{"compound": "perovskite SrTiO3", "system": "(110) film at +3% biaxial strain, space group Cc", "method": "DD-PBE0 on r2SCAN+rVV10 geometries", "remark": "not checked against measurements", "computed electronic band gap [eV]": 3.79}
{"compound": "amorphous HfO2 with 6.7 OH per nm²", "system": "reaction [C2H3O2]* + Hf(NEtMe)4 → NEtMe* + [C2H3O2]Hf(NEtMe)3* (Hf(NEtMe)4 = tetrakis(ethylmethylamido)hafnium) at a full inhibitor layer of acetic acid (bound by AcOH + OH* → C2H3O2* + H2O; 6.7 per nm²), less one molecule per cell,, 1.19 nm² cell", "method": "optB88-vdW//r2SCAN+rVV10", "remark": "not checked against measurements; one patch of a glass that a learned potential made", "ΔE, separated reactants → adsorbed products [eV]": 0.31}